Simulation summary

When interstitial F in RuTi (Pm-3m) (most stable site, F next to 2 Ru and 4 Ti) is calculated with r2SCAN meta-GGA, the shortest F-Ru interatomic distance is 1.97 angstrom, the shortest F-Ti interatomic distance is 2.23 angstrom and the F offset from the nearest ideal Ru position is 1.53 angstrom.